[Fe(CN)2(H2O)4]⁺(aq), octahedral, doublet, ligand bound by 2 C; ligand, in any protonation state: cyanide; ωB97M-V/SMD//B3LYP-D4 with no outer waters; Wiberg bond order from Fe to the ligand's C: 0.64; lowest Wiberg bond order from Fe to water: 0.22; highest Wiberg bond order from Fe to water: 0.36